Compound  Symmetry  System  Functional  Remark  Result
ZrSnSe4  -  two-dimensional structure  WC  -  E_vac − EF 5.93 eV
HfZrTiN3  P3m1  -1% uniaxial strain along [0001]  GGA-PBE  -  V/N 11.1 Å^3/atom
LaScSi2O7  C2, no. 5  -3% equibiaxial strain in (001), other strain components zero  GGA-PBE  -  calculated bandgap 4.89 eV
La2YLuO6  Pm, no. 6  under uniaxial strain of -3% in the [001] direction  GGA-PBE  -  lattice parameter a 6.147 Å; unit cell dimension b 3.954 Å; c lattice constant 6.262 Å; theoretical density 6.974 g/cm3; mean NN distance 2.253 Å; shortest La–neighbor distance in the first coordination shell 2.331 Å
ordered Ge0.75Si0.25O2  C2/m, no. 12  -  GGA-PBE  -  static relative permittivity 14.6
ordered W0.25Mo0.75S2  P-6m2, no. 187  -  rVV10  -  V/N 18.6 Å^3/atom
La5Sb3  P6_3/mcm, no. 193  -  PET-MAD-S 1.6 (machine-learned potential)  -  lowest zone-center optical phonon frequency (negative if imaginary) 55.83 cm^-1
ordered Ge0.2Si0.8C  I-4m2, no. 119  under uniaxial strain of +2.4% in the [110] direction  WC  doubtful: it includes the strain energy of another functional's geometry  elastic strain energy 5.069 meV per atom
PtPd2NiSi2  P3m1, no. 156  -  PET-OMat-S (machine-learned potential)  -  K0 153 GPa
VHI  P6_3/mmc, no. 194  pressurized to 4 GPa  GGA-PBE  -  lattice parameter a 4.654 Å; c lattice constant 6.932 Å; theoretical density 4.569 g/cm3; mean NN distance 2.051 Å; shortest H–neighbor distance in the first coordination shell 1.733 Å; maximum distance from H to its first-shell neighbors 1.733 Å
Sm2Cu9Mn3P7  Pm  -  GGA-PBE  -  lattice parameter a 9.545 Å; unit cell dimension b 3.816 Å; c lattice constant 9.556 Å; lattice angle β of the conventional cell 119.9 °
K5SnAs3  P2_1/c, no. 14  -  mBJ  doubtful  hole eff. mass (directional harmonic avg.) 1.153 m₀
ordered ZnSe0.5Te0.5  P3m1, no. 156  -  GGA-PBE  -  K0 48 GPa
PbB2CGe  Ima2, no. 46  pressurized to 9 GPa  GGA-PBEsol  -  V/N 14.0 Å^3/atom
TaTi3Si4  Pmmm, no. 47  pressurized to 4.5 GPa  GGA-PBE  -  V/N 14.5 Å^3/atom
hafnium diselenide  P6_3/mmc, no. 194  -  PBE+D3(BJ)  -  V/N 24.2 Å^3/atom
Tl2NiSi2O6  Fdd2, no. 43  -  PBE+U  -  V/N 16.1 Å^3/atom
TiMo2S4Se2  -  two-dimensional structure  SevenNet-0 (machine-learned potential)  -  enthalpy of formation -0.94 eV/atom
ordered Hf0.5Zr0.5Nb2N3  C2/m, no. 12  -  GGA-PBEsol  -  V/N 10.9 Å^3/atom
cobalt chloride  -  two-dimensional structure  GGA-PBE  without LO-TO splitting  highest Γ-point phonon frequency 243 cm^-1
Ba2NiAs2O8  C2/m  -  PBE+U  -  lattice parameter a 12.53 Å; unit cell dimension b 5.425 Å; c lattice constant 7.167 Å; lattice angle β of the conventional cell 107.1 °
ordered GaTe0.125Se0.875  P3m1, no. 156  under uniaxial strain of +1.5% in the [11-20] direction  PET-OMat-S+D3(BJ) (machine-learned potential)  -  V/N 25.4 Å^3/atom
ordered AlP0.4As0.6  R3m, no. 160  -  LDA  -  electron effective mass m* 0.31 m₀
WMo2ReSe8  Pmm2, no. 25  +2% equibiaxial strain in (010), other strain components zero  GFN1-xTB (tight binding)  doubtful: it relaxed to a cell whose proportions differ from the given one's by over 8%  density of states within about 0.4 eV of the Fermi energy 0.249 states/eV per atom; elastic strain energy 6.429 meV per atom; avg. in-plane stress (+ = tension) 2.735 GPa